Computed values

crystal	space group	functional	2p orbital population per C atom (occupied states)	DOS-weighted average of E − E_VBM over occupied C 2p states [eV]	1s orbital population per H atom (occupied states)	DOS-weighted average of E − E_VBM over occupied H 1s states [eV]	2p orbital population per O atom (occupied states)	DOS-weighted average of E − E_VBM over occupied O 2p states [eV]
triclinic C21H16O2S	P1	r²SCAN+rVV10	2.8	-4.58	0.7	-5.37	4.5	-4.08